## amorphous InGaZnO4 (cooled at 270 K/ps), O atom (bonded to 2 In and 1 Zn; 2.78 Å from the defect) at two interstitial H from a split H2 (charge 0; as one H on metal and a hydroxyl; the metals nearest to either H are Zn at 1.7 Å, In at 2.1 Å, Zn at 2.5 Å, Zn at 2.5 Å and In at 2.7 Å)
r2SCAN results
remark: such values missed their lab check; a learned potential made the glass
quadrupole coupling C_Q of ¹⁷O: 4.69 MHz
field-gradient asymmetry η: 0.38

## zincblende gallium(III) arsenide, vacancy–B complex (V$_{\mathrm{Ga}}$–B$_{\mathrm{Ga}}$), charge -1, spin 1, about Cs symmetry, nucleus: As with 4 Ga at 2.45 to 2.48 Å, 7.9 Å from the atom with the most spin, mean of 2 alike
HSE06 results
remark: the isotropic part lacks core polarization; in a test radical the isotropic part was over 25% off the all-electron value
principal ⁷⁵As hyperfine value (smallest in size): 0.37 MHz
principal ⁷⁵As hyperfine value (middle in size): 0.70 MHz
principal ⁷⁵As hyperfine value (largest in size): 24.9 MHz

## amorphous In-Ga-Zn oxide (In:Ga:Zn = 1:2:1), O atom (neighbours Ga at 1.79 Å (which has 4 O), Ga at 1.92 Å (4 O), In at 2.10 Å (6 O); 3.71 Å from the defect) at an O vacancy holding one H (charge -1; as H on metal; the missing O was bonded to 1 In and 2 Ga; nearest metals Ga at 1.9 Å, Ga at 1.9 Å, Zn at 3.0 Å, Ga at 3.1 Å and Ga at 3.2 Å)
LAK on r2SCAN geometries results
remark: such values missed their lab check; a learned potential made the glass; it may ionize in a larger cell; metals trap two of the electrons, and in HSE06 such forms are almost never as stable as charge +1; includes a lasting rearrangement of the glass
quadrupole coupling C_Q of ¹⁷O: 3.89 MHz
field-gradient asymmetry η: 0.52

## SiHMe3 adsorbed on bare GaN(10-10), coverage 1.01 per nm², intact
HSE06-D3//r2SCAN+rVV10 results
remark: not checked against measurements; at best metastable, as a reacted form is lower in r2SCAN+rVV10
adsorption energy (negative if bound): -1.05 eV

## interstitial H in amorphous In-Si-Zn oxide (In:Si:Zn = 3:1:2), 145-atom sample no. 6, Fermi level at the conduction band minimum, against ½H2
HISS results
remark: a learned potential made the glass; the activation energy is too high, to judge by measurements on In-Ga-Zn oxides
lowest formation energy plus long-range migration barrier (charge +1): 0.66 eV

## amorphous indium-zinc oxide (2:1 In:Zn), In atom (bonded to 6 O; 3.84 Å from the defect) at an O vacancy (charge +2; the missing O was bonded to 3 In and 1 Zn; nearest metals In at 2.0 Å, Zn at 2.4 Å, In at 2.5 Å, In at 2.6 Å and Zn at 3.2 Å)
r2SCAN results
remark: not checked against measurements; a learned potential made the glass; without the cell's charged background, about 0.2 eV higher per unit of positive charge; with the core hole its sign may differ
initial-state In 1s binding-energy shift (relative to its element's mean in the defect-free film): -0.20 eV
initial-state In 1s binding-energy shift (relative to the same atom without the defect): -0.15 eV

## m-ZrO$_{2}$ (001) slab in vacuum (P21/c, 6 cation layers), 2×1 cell, bare, doped with 1 Ce for Zr per 54 Å² cell, dopants in the second cation layer
PBEsol on r2SCAN+rVV10 geometries results
remark: not checked against measurements
solution energy (taking up fluorite CeO2 and giving off monoclinic ZrO2): 0.191 eV per Ce
change on doping in the vacuum-level step (face near the dopants minus far face): 0.07 eV

## reaction Cu(hfac)2* + O* → Cu(hfac)* + CF3C(O)2CHC(CF3)O* on Cu(111), hfac: hexafluoroacetylacetonate
optB88-vdW//rev-vdW-DF2 results
remark: this method puts whole depositions too far uphill
reaction energy (each species adsorbed separately): 0.07 eV

## gas-phase dissociative ionization e⁻ + YEt2(NH2) → YEt2 + NH2⁺ + 2 e⁻
PBE0-D3(BJ)//ωB97X-D3(BJ) results
remark: not checked against measurements
thermochemical threshold energy at 0 K: 15.21 eV

## borophosphosilicate glass with three B and two P to 14 Si (modelled as Si28B6P4O75), reaction Si-O + H2S → Si-SH + H-O of one molecule with one Si-O bond, at one 1.6 Å bond picked for a low product, with the attacked Si bonded to 4 O, and the leaving O to 1 B and 1 Si at an angle of 140° to the bond
rev-vdW-DF2 on r2SCAN+rVV10 geometries results
remark: barely checked against measurements; the glass is a bond-switching model; probably about 0.2 eV too low, to judge by coupled cluster on molecules
transition-state energy (relative to the free gas and the empty glass): 1.89 eV
activation barrier (from the molecule's lowest state beside the bond): 2.19 eV

## (101)-oriented α-cristobalite SiO$_{2}$ with a single-silanol surface concentration of 4.9 × 10¹⁴ cm⁻², C atom (in a molecule with no bond to the surface; bonded to 2 H, O and C; one of 2 alike) of intact adsorbed SiHMe(OEt)2, coverage 0.61 per nm²
PBEsol ΔSCF on r2SCAN+rVV10 geometries results
remark: its lab check passed, but had no case like this
core-level C 1s binding energy (from the vacuum level of the adsorbate-free surface, calibrated to one measured line): 292.31 eV

## Sn-doped tetragonal ZrO$_{2}$ (P42/nmc) with 6.25% of the cation sites substituted, clamped to the polar phase's (111) plane at +2% biaxial strain, in its own lowest orientation, one quasi-random Zr30Sn2O64 cell
r2SCAN results
remark: the same calculation in r2SCAN+rVV10 missed its lab check; the tetragonal cell is distorted, and is tetragonal only on average
mean static permittivity (at fixed strain): 62.3
static permittivity normal to the film (at fixed strain, with its fourfold axis at about 55° to the film's normal): 31.0
lowest principal static permittivity (at fixed strain): 17.9
middle principal static permittivity (at fixed strain): 39.8
highest principal static permittivity (at fixed strain): 129.2

## β-gallium(III) oxide, Au in an interstitial position (Au$_{\mathrm{i}}$)
r2SCAN with HSE06 band edges results
remark: a lower state may be missing; a charge may not be stable; a further charge may be stable
lowest stable charge: -1 e

## rhombohedral LAO (space group R-3c), vacancy–N complex (V$_{\mathrm{La}}$–N$_{\mathrm{O}}$), charge +2
r2SCAN results
remark: such values missed their lab check
initial-state O 1s binding-energy shift from the perfect crystal (one atom 1.9 Å from the defect's centre): 4.49 eV
initial-state O 1s binding-energy shift from the perfect crystal (one atom 2.3 Å from the defect's centre): 4.59 eV
initial-state O 1s binding-energy shift from the perfect crystal (one atom 2.5 Å from the defect's centre, the lower in value of 2 sorts there): 0.21 eV
initial-state O 1s binding-energy shift from the perfect crystal (one atom 2.5 Å from the defect's centre, the higher in value of 2 sorts there): 0.39 eV
initial-state O 1s binding-energy shift from the perfect crystal (one atom 2.8 Å from the defect's centre): 0.23 eV
initial-state O 1s binding-energy shift from the perfect crystal (one atom 3.2 Å from the defect's centre): 0.13 eV

## magnesium aluminum oxide spinel, Pd in an interstitial position (Pd$_{\mathrm{i}}$)
DD-RSH-CAM results
remark: the guest may have taken a host atom's site
distance from the Pd atom to its nearest neighbour, O (charge +4): 1.94 Å

## (La, Na) co-doped BaZrO$_{3}$ perovskite (1 La and 1 Na on Ba sites per 8 f.u.), lowest arrangement found, stress-free, space group P-4m2, pseudocubic axes a ≤ b ≤ c
r2SCAN+rVV10 results
remark: this method missed its lab check
soft-mode frequency along a: 124 cm-1
soft-mode frequency along b: 124 cm-1
soft-mode frequency along c: 63 cm-1
soft-mode share of the ionic permittivity along a: 0.13
soft-mode share of the ionic permittivity along b: 0.13
soft-mode share of the ionic permittivity along c: 0.40